DFT results

r2SCAN predicts that ferroelectric orthorhombic ZrO<sub>2</sub> has an enthalpy of formation of -3.73 eV per atom. As measured, ZrO2 (phase not stated) has a formation enthalpy of -1097 kJ/mol (298 K).
HSE06 gives the Si<sub>C</sub>–B<sub>C</sub> pair in diamond (C) a binding energy of the complex (energy cost of separating the pair) for (B<sub>C</sub>–Si<sub>C</sub>)<sup>•</sup> formed from B<sub>C</sub>′ + Si<sub>C</sub><sup>×</sup> + 2 h⁺ of 0.65 eV, a binding energy of the complex (energy cost of separating the pair) for (B<sub>C</sub>–Si<sub>C</sub>)<sup>×</sup> formed from B<sub>C</sub>′ + Si<sub>C</sub><sup>×</sup> + h⁺ of 0.30 eV and a binding energy of the complex (energy cost of separating the pair) for (B<sub>C</sub>–Si<sub>C</sub>)′ formed from B<sub>C</sub>′ + Si<sub>C</sub><sup>×</sup> of -1.20 eV.